First-principles data

crystal & symmetry & method & remark & highest zone-center phonon [cm-1] \\
\hline
HfCuN2 & I4_1/amd & PET-MAD-S 1.6 (machine-learned potential) & without LO-TO splitting & 657 \\
ScYLi2Se4 & P2/m & SevenNet-0 (machine-learned potential) & without LO-TO splitting & 247 \\